HSE06+SOC predicts that hole transport in hexagonal ZrSe₂ (P6₃mc) has a max. power factor/τ (Seebeck magnitude ≥ 100 μV/K, T = 300 K) of 7.4 ×10¹⁰ W/(m K² s).

HSE06+SOC predicts that hole transport in ilmenite-type CaSnO₃ has a maximum PF/τ at 300 K of 46 ×10¹⁰ W/(m K² s), a maximum PF/τ at 600 K of 46 ×10¹⁰ W/(m K² s) and a maximum PF/τ at 900 K of 42 ×10¹⁰ W/(m K² s).

r2SCAN+SOC gives hole transport in orthorhombic Ba₃Ga₂N₄ (Pnna) a maximum PF/τ at 600 K of 14 ×10¹⁰ W/(m K² s) and a maximum PF/τ at 900 K of 16 ×10¹⁰ W/(m K² s).

HSE06+SOC gives conduction electrons in hexagonal MgO (P6₃/mmc) a maximum PF/τ at 600 K of 6.7 ×10¹⁰ W/(m K² s) and a maximum PF/τ at 900 K of 11 ×10¹⁰ W/(m K² s).

r2SCAN+SOC predicts that holes in Ru4Al3B2 (P4/mmm) (remark: The undoped crystal's own electrons and holes change the coefficient by 10 μV/K or more up to 10²¹ per cm³ at 300 K, up to 10²¹ at 600 K and up to 10²¹ at 900 K, and the second set's often at heavier doping and lower temperature too. Those values hang on the overlap, and on giving electrons and holes the same relaxation time. r2SCAN can close a real gap. HSE06 gives these bands no gap) has a maximum PF/τ at 600 K of 0.38 ×10¹⁰ W/(m K² s).

HSE06+SOC predicts that electrons in Y2O2(CN2) (P63/mmc) has a maximum PF/τ at 300 K of 4.0 ×10¹⁰ W/(m K² s), a maximum PF/τ at 600 K of 12 ×10¹⁰ W/(m K² s) and a maximum PF/τ at 900 K of 25 ×10¹⁰ W/(m K² s).

HSE06+SOC gives hole transport in monoclinic Lu₂ZnO₄ (C2/m) a maximum PF/τ at 300 K of 6.3 ×10¹⁰ W/(m K² s), a maximum PF/τ at 600 K of 16 ×10¹⁰ W/(m K² s) and a maximum PF/τ at 900 K of 25 ×10¹⁰ W/(m K² s).

r2SCAN+SOC predicts that conduction electrons in tetragonal ZrCuSiAs (P4/nmm) (remark: The undoped crystal's own electrons and holes change the coefficient by 10 μV/K or more up to 10²¹ per cm³ at 300 K, up to 10²¹ at 600 K and up to 10²¹ at 900 K, and the second set's often at heavier doping and lower temperature too. Those values hang on the overlap, and on giving electrons and holes the same relaxation time. r2SCAN can close a real gap. HSE06 gives these bands no gap) has a maximum PF/τ at 600 K of 3.9 ×10¹⁰ W/(m K² s).

HSE06+SOC predicts that conduction electrons in 21H-SiC has a max. power factor/τ (Seebeck magnitude ≥ 100 μV/K, T = 300 K) of 3.7 ×10¹⁰ W/(m K² s), a max. power factor/τ (Seebeck magnitude ≥ 100 μV/K, T = 600 K) of 7.3 ×10¹⁰ W/(m K² s) and a max. power factor/τ (Seebeck magnitude ≥ 100 μV/K, T = 900 K) of 26 ×10¹⁰ W/(m K² s).

r2SCAN+SOC gives conduction electrons in monoclinic LiAs (P2₁/c) (remark: The undoped crystal's own electrons and holes change the coefficient by 10 μV/K or more up to 10¹⁸ per cm³ at 600 K and up to 10¹⁹ at 900 K, and the second set's often at heavier doping and lower temperature too. Those values hang on the gap, and on giving electrons and holes the same relaxation time. r2SCAN usually makes a gap too narrow. HSE06 gives these bands a gap of 0.98 eV) a maximum PF/τ at 900 K of 38 ×10¹⁰ W/(m K² s).

HSE06+SOC gives hole transport in trigonal Ba₃Bi₂MgO₉ (P3̄m1) a maximum PF/τ at 300 K of 28 ×10¹⁰ W/(m K² s), a maximum PF/τ at 600 K of 48 ×10¹⁰ W/(m K² s) and a maximum PF/τ at 900 K of 57 ×10¹⁰ W/(m K² s).

r2SCAN+SOC gives holes in hexagonal BaTiO3 (P63/mmc) a maximum PF/τ at 900 K of 31 ×10¹⁰ W/(m K² s).

HSE06+SOC gives hole transport in monoclinic SrLa₂WO₇ (P2₁/c) (remark: The holes are so heavy that they may hop rather than move in bands, which the calculation assumes) a maximum PF/τ at 300 K of 7.8 ×10¹⁰ W/(m K² s), a maximum PF/τ at 600 K of 9.5 ×10¹⁰ W/(m K² s) and a maximum PF/τ at 900 K of 9.7 ×10¹⁰ W/(m K² s).

HSE06+SOC gives electrons in Al4SiC4 (P63mc) a maximum PF/τ at 300 K of 8.1 ×10¹⁰ W/(m K² s), a maximum PF/τ at 600 K of 23 ×10¹⁰ W/(m K² s) and a maximum PF/τ at 900 K of 40 ×10¹⁰ W/(m K² s).

HSE06+SOC gives hole transport in trigonal AgZnInF₆ (P3̄1c) (remark: The holes are so heavy that they may hop rather than move in bands, which the calculation assumes) a maximum PF/τ at 300 K of 19 ×10¹⁰ W/(m K² s).

HSE06+SOC predicts that hole transport in monoclinic C₆H₆AgBF₄N₄ (Pc) has a maximum PF/τ at 600 K of 12 ×10¹⁰ W/(m K² s) and a maximum PF/τ at 900 K of 15 ×10¹⁰ W/(m K² s).

r2SCAN+SOC predicts that hole transport in monoclinic BiSbTe₃ (P2/m) (remark: The undoped crystal's own electrons and holes change the coefficient by 10 μV/K or more up to 10¹⁹ per cm³ at 300 K, up to 10²⁰ at 600 K and up to 10²⁰ at 900 K, and the second set's often at heavier doping and lower temperature too. Those values hang on the gap, and on giving electrons and holes the same relaxation time. r2SCAN usually makes a gap too narrow. HSE06 gives these bands a gap of 0.12 eV) has a maximum PF/τ at 900 K of 54 ×10¹⁰ W/(m K² s).

HSE06+SOC gives hole transport in hexagonal Sr₃(BO₃)As (P6₃/mmc) a maximum PF/τ at 900 K of 50 ×10¹⁰ W/(m K² s).

HSE06+SOC gives hole transport in triclinic Sr(OH)Cl·4H₂O (P1̄) (remark: The holes are so heavy that they may hop rather than move in bands, which the calculation assumes) a maximum PF/τ at 300 K of 6.6 ×10¹⁰ W/(m K² s), a maximum PF/τ at 600 K of 6.1 ×10¹⁰ W/(m K² s) and a maximum PF/τ at 900 K of 5.9 ×10¹⁰ W/(m K² s).

HSE06+SOC predicts that holes in Ba2P2S6 (P21/c) has a maximum PF/τ at 900 K of 27 ×10¹⁰ W/(m K² s).

r2SCAN+SOC gives hole transport in trigonal ordered MgTe₀.₈Se₀.₂ (P3m1) a max. power factor/τ (Seebeck magnitude ≥ 100 μV/K, T = 300 K) of 1.2 ×10¹⁰ W/(m K² s) and a max. power factor/τ (Seebeck magnitude ≥ 100 μV/K, T = 600 K) of 11 ×10¹⁰ W/(m K² s).

HSE06+SOC predicts that conduction electrons in triclinic SrBi₆V₄O₂₀ (P1̄) (remark: The electrons are so heavy that they may hop rather than move in bands, which the calculation assumes) has a maximum PF/τ at 300 K of 6.6 ×10¹⁰ W/(m K² s), a maximum PF/τ at 600 K of 6.3 ×10¹⁰ W/(m K² s) and a maximum PF/τ at 900 K of 6.6 ×10¹⁰ W/(m K² s).

HSE06+SOC gives holes in Sr2Zr7O16 (R-3) a maximum PF/τ at 900 K of 17 ×10¹⁰ W/(m K² s).

r2SCAN+SOC gives hole transport in orthorhombic Ca₃Ga₅ (Cmcm) (remark: The undoped crystal's own electrons and holes change the coefficient by 10 μV/K or more up to 10²¹ per cm³ at 300 K, up to 10²¹ at 600 K and up to 10²¹ at 900 K, and the second set's often at heavier doping and lower temperature too. Those values hang on the overlap, and on giving electrons and holes the same relaxation time. r2SCAN can close a real gap. HSE06 gives these bands no gap) a maximum PF/τ at 300 K of 0.39 ×10¹⁰ W/(m K² s) and a maximum PF/τ at 600 K of 2.2 ×10¹⁰ W/(m K² s).

r2SCAN+SOC gives conduction electrons in monoclinic PtGeSeS₂ (C2/m) a maximum PF/τ at 300 K of 8.1 ×10¹⁰ W/(m K² s) and a maximum PF/τ at 900 K of 38 ×10¹⁰ W/(m K² s).

r2SCAN+SOC gives holes in W2MoS6 (P3m1) (remark: The undoped crystal's own electrons and holes change the coefficient by 10 μV/K or more up to 10¹⁸ per cm³ at 900 K, and the second set's often at heavier doping and lower temperature too. Those values hang on the gap, and on giving electrons and holes the same relaxation time. r2SCAN usually makes a gap too narrow. HSE06 gives these bands a gap of 1.35 eV) a max. power factor/τ (Seebeck magnitude ≥ 100 μV/K, T = 300 K) of 2.9 ×10¹⁰ W/(m K² s), a max. power factor/τ (Seebeck magnitude ≥ 100 μV/K, T = 600 K) of 6.7 ×10¹⁰ W/(m K² s) and a max. power factor/τ (Seebeck magnitude ≥ 100 μV/K, T = 900 K) of 23 ×10¹⁰ W/(m K² s).

HSE06+SOC gives conduction electrons in trigonal LaF₃ (P3̄c1) (remark: The electrons are so heavy that they may hop rather than move in bands, which the calculation assumes) a maximum PF/τ at 300 K of 3.9 ×10¹⁰ W/(m K² s), a maximum PF/τ at 600 K of 2.3 ×10¹⁰ W/(m K² s) and a maximum PF/τ at 900 K of 1.5 ×10¹⁰ W/(m K² s).

HSE06+SOC gives conduction electrons in orthorhombic Ba₂Si (Pnma) a maximum PF/τ at 600 K of 9.8 ×10¹⁰ W/(m K² s) and a maximum PF/τ at 900 K of 21 ×10¹⁰ W/(m K² s).

HSE06+SOC gives conduction electrons in monoclinic ordered Bi₂Te₂.₅S₀.₅ (Cm) a maximum PF/τ at 900 K of 13 ×10¹⁰ W/(m K² s).

r2SCAN+SOC predicts that hole transport in tetragonal LaHO (P4/nmm) has a maximum PF/τ at 600 K of 8.3 ×10¹⁰ W/(m K² s) and a maximum PF/τ at 900 K of 11 ×10¹⁰ W/(m K² s).

r2SCAN+SOC predicts that hole transport in hexagonal Sr₃(BO₃)P (P6₃/mmc) has a maximum PF/τ at 900 K of 56 ×10¹⁰ W/(m K² s).

r2SCAN+SOC gives conduction electrons in trigonal AgZnRhF₆ (P3̄1c) (remark: The electrons are so heavy that they may hop rather than move in bands, which the calculation assumes) a maximum PF/τ at 300 K of 16 ×10¹⁰ W/(m K² s) and a maximum PF/τ at 600 K of 19 ×10¹⁰ W/(m K² s).